Calculations on trigonal La₂O₃ (0001) on CaZn₂P₂ (0001) with r²SCAN+rVV10 yield a work of separation of 1.57 J/m², a shortest distance across of 2.04 Å and an interface dipole of -1.75 eV.
Calculations on the TaRh₃/diamond (001) metal-semiconductor junction with r²SCAN with HSE06 band edges (remark: this method failed its lab check) yield an electron barrier of 4.23 eV and a hole barrier of 1.07 eV.
Calculations on C54-TiSi₂(311) on Si(111) with an hydrogen interstitial at the interface (at a coverage of 1.3 × 10¹⁴ atoms cm⁻²) with HSE06 (remark: the contact is strongly strained; an idealized interface; the same calculation in r2SCAN failed its lab check) yield a segregation energy (from the interior of Si) of -1.56 eV, a segregation energy (from the interior of C54-TiSi2) of -0.24 eV and a partition energy (inside C54-TiSi2 less inside Si) of -1.31 eV.
Calculations on TiAl₃ (001) on AlInP₂ (100) [zincblende (110)] with r²SCAN+rVV10 (remark: this method failed a lab check: work of separation) yield a work of separation of 2.12 J/m².
With r²SCAN with HSE06 band edges, we obtain for the TaPt₃/AlGaN₂ (0001̄) metal-semiconductor junction (remark: this method failed its lab check) an electron barrier of 2.24 eV and a hole barrier of 1.94 eV.
With r²SCAN+rVV10 with HSE06 band edges, we obtain for Ni(111) on LaAlO3(10−10) (rhombohedral perovskite structure) an electron barrier of 2.05 eV.
Calculations on the Mo₂S₃/AlN (101̄0) metal-semiconductor junction with r2SCAN yield an interface energy of 1.82 J/m².
With r²SCAN+rVV10 with HSE06 band edges, we obtain for ZnSb₂O₆ (101) with a Cu₃Al (100) overlayer (remark: this method failed a lab check: a barrier's change between two metals on one substrate) an electron barrier of -0.26 eV and a hole barrier of 3.07 eV.
With r²SCAN+rVV10, we obtain for Ca₃WO₆ (001) on tetragonal BaTiO₃ (100) a work of separation of 2.97 J/m², a shortest distance across of 1.82 Å and an interface dipole of -1.91 eV.
With r²SCAN+rVV10 with HSE06 band edges, we obtain for BeSiN₂ (010) with an Ac (111) overlayer (remark: this method failed a lab check: a barrier's change between two metals on one substrate) an electron barrier of 3.28 eV and a hole barrier of 3.22 eV.
Calculations on ilmenite-type CaSnO₃ (011̄2) on V₂O₅ (001) with r²SCAN+rVV10 yield a work of separation of 0.35 J/m², a shortest distance across of 2.37 Å and an interface dipole of -1.43 eV.
With r²SCAN+rVV10, we obtain for Au (100) on CrN (100) a shortest distance across of 2.41 Å and an interface dipole of 1.32 eV.
With r2SCAN, we obtain for amorphous Ti0.5Y0.5O1.07N0.46 on Ge (remark: a learned potential made the glass; this method failed its lab check) an insulator density of 4.408 g/cm³ and an insulator's optical permittivity of 5.058.
Calculations on CuBr (110) on AlInP₂ (100) [zincblende (110)] with r²SCAN+rVV10 yield a work of separation of 1.22 J/m², a shortest distance across of 2.18 Å and an interface dipole of -0.34 eV.
Calculations on largely disordered Mg₃Ta deposited on a-HfO₂, interfacial oxygen 2 nm⁻² with r2SCAN (remark: a learned potential made the glass) yield a work function of the parted electrode of 3.652 eV and a unrelaxed work of separation of 2.636 J/m².
With r²SCAN+rVV10, we obtain for NiSi₂ (111) on Ti₆O (0001) a work of separation of 3.81 J/m², a shortest distance across of 2.42 Å and a contact potential of 0.08 eV.
With r²SCAN+rVV10 with dielectric-dependent hybrid r²SCAN band edges, we obtain for a CdSnP₂ (100)/InP (100) stack, fit 2 (remark: not checked against measurements) a valence offset (film less substrate) of 0.09 eV and a conduction offset (film less substrate) of -0.16 eV.
With r²SCAN+rVV10 with HSE06 band edges, we obtain for an AlN (101̄0)/ZnTe (100) stack a valence offset (film less substrate) of -2.04 eV and a conduction offset (film less substrate) of 1.57 eV.
Calculations on Ni(001) on ScN(001) (rock salt structure) with r²SCAN+rVV10 (remark: this method failed its lab check) yield a work of separation of 2.12 J/m², a work of adhesion (at most twice the metal's surface energy) of 2.12 J/m² and a contact angle of 106 degrees.
With r²SCAN with HSE06 band edges, we obtain for Pt₃Zr deposited on a-SiO₂ (remark: a learned potential made the glass; doubtful) a hole barrier of 4.724 eV.
Calculations on Cl_i at the NiSi(212)/Si(001) interface (at a coverage of 1.69 × 10¹⁴ atoms cm⁻²) with HSE06 (remark: another sort of site lies lower; the contact is strongly strained; an idealized interface; the same calculation in r2SCAN failed its lab check) yield a segregation energy (from the interior of Si) of -2.14 eV, a segregation energy (from the interior of NiSi) of -4.22 eV and a partition energy (inside NiSi less inside Si) of 2.09 eV.
Calculations on RhPb2 on AlGaSb2(001) with r2SCAN yield an interface energy of 0.43 J/m².
With r²SCAN+rVV10, we obtain for the interface between Na (110) and wurtzite-structured GaN (101̄0) (remark: this method failed its lab check) a work of separation of 1.07 J/m², a work of adhesion (at most twice the metal's surface energy) of 0.53 J/m² and a contact angle of 0 degrees.
With r²SCAN+rVV10, we obtain for TiSb₂ (101) on Y₂SiO₅ (201̄) a shortest distance across of 1.86 Å and an interface dipole of 0.91 eV.